ωB97M-V//r2SCAN+rVV10 predicts that the reaction AsH3 → AsH2* + H* (opening one of the surface's Si-Si bonds) on Si(100)-(2×1) with H-Si-Si-H surface dimers (one H per dimer atom) (1.18 nm² periodic slab model) (remark: not checked against measurements) has a reaction energy before product desorption, relative to the separated reactants of -0.53 eV.